First-principles data

Task: estimate the PET-OMat-S (machine-learned potential) result for CuAl2AsSe2 (space group I-4m2, no. 119).
Answer: bulk modulus 65 GPa

Task: estimate the SG4 result for Mn2FeNi (space group Pmm2, no. 25).
Answer: bulk modulus 295 GPa

Task: estimate the PET-OMAD-S (machine-learned potential) result for IrRh (space group R-3m, no. 166).
Answer: bulk modulus 335 GPa

Task: estimate the PBEsol result for Zr5Al (space group Cmmm, no. 65).
Answer: bulk modulus 102 GPa